Computed values

crystal	space group	system	method	Bader charge of the Ag atom (defect charge +1) [e]
ordered Mg0.125Zn0.875Se	#216	interstitial Ag atom, chemically ordered alloy	r2SCAN	0.32